With r2SCAN+U, we obtain for Y₂MgVO₆ (R-3) (remark: has imaginary modes) a frequency of the most unstable phonon mode of -387 cm⁻¹ and a highest lattice vibrational frequency of 749 cm⁻¹.

With r2SCAN, we obtain for orthorhombic perovskite SZO (Pnma) an RMS atomic displacement (O, a axis, 298 K) of 0.092 Å, an RMS atomic displacement (O, b axis, 298 K) of 0.090 Å and an rms vibrational amplitude of oxygen in the c direction at 298 K of 0.087 Å.

With r2SCAN, we obtain for Sr₂Pt₃O₈ (R-3m) (temp. 600 K) a size of cubic forces relative to harmonic forces in per cent for classical thermal motion of 19, a percentage share of four-phonon interactions in the scattering of heat-conducting phonons of 6 and an off-diagonal contribution to lattice thermal conductivity in percent of 4.

With r2SCAN+rVV10, we obtain for FrAs4O6Cl (P6/mmm) (at 300 K) a lattice component of thermal conductivity (κl) of 3.1 W/m·K, a monoisotopic lattice thermal conductivity of 3.1 W/m·K, a lattice thermal conductivity at a grain size of 100 nm of 2.8 W/m·K, a lattice contribution to the thermal diffusivity of 1.8 mm²/s, an isochoric heat capacity per unit volume of 1.71 MJ/(m³ K) and a heat-capacity-weighted anharmonic phonon linewidth as a percentage of frequency of 6.6.